Computed values

## Al1 C2 Ge1 Mn4 in P-6m2
r2SCAN meta-GGA results
number of 4p electrons per germanium atom in filled states: 2.9
normalized first moment of the occupied Ge 4p projected density of states about EF: -4.72 eV
number of 2p electrons per carbon atom in filled states: 3.4
normalized first moment of the occupied C 2p projected density of states about EF: -5.48 eV

## C1 N2 O1 Sn2 in Pccn
r2SCAN meta-GGA results
magnitude of the O quadrupole coupling constant: 1.25 MHz
highest O NQR frequency: 0.336 MHz
electric field gradient (EFG) Vzz at nitrogen nuclei: -2.80 ×10²¹ V/m²
ηQ(N): 0.39
magnitude of the N quadrupole coupling constant: 1.38 MHz
highest N NQR frequency: 1.17 MHz

## LaNiIrAs2 in P4/nmm
r2SCAN meta-GGA results
Im ε_inter at ħω = 0.5 eV: 72
Im ε_inter at ħω = 0.75 eV: 36
Im ε_inter at ħω = 1 eV: 25
Im ε_inter at ħω = 1.25 eV: 19
Im ε_inter at ħω = 1.5 eV: 13
Im ε_inter at ħω = 2 eV: 9.4

## Cr1 Ga1 O6 Pd1 in P42nm
r2SCAN meta-GGA results
highest spin moment in any atom-centred sphere: 1.12 μ_B
average spin splitting in the highest 1 eV of occupied states: 0.034 eV
average spin splitting in the lowest 1 eV of unoccupied states: 0.037 eV
ΔE (lowest non-altermagnetic order minus lowest altermagnetic order): 1.6 meV per magnetic atom